Task: estimate the optB88-vdW//rev-vdW-DF2 result for the reaction CHCHCCHO* → CHCHCCO* + H* on Ru(10-15) (remark: not checked against measurements).
Answer: ΔE_rxn (species adsorbed separately) 0.02 eV

Q: What does rev-vdW-DF2 give for the bond scission of adsorbed MoOF that gives MoF* and O* on molybdenum (110) (remark: this method puts whole depositions too far uphill)?
A: The ΔE_rxn (species adsorbed separately) is -0.10 eV.